DFT results

Calculations on V<sub>H</sub><sup>×</sup> (next to 1 P) in K<sub>2</sub>H<sub>6</sub>CoP<sub>2</sub>O<sub>8</sub> [#12] (38-atom cell) with PBEsol yield a computed gap between filled and empty levels of 0.342 eV.
Calculations on CaCdPH(11-20) [#186] (8.4 Å film) with r2SCAN+D3(BJ)-ATM yield an ionization energy of 4.49 eV.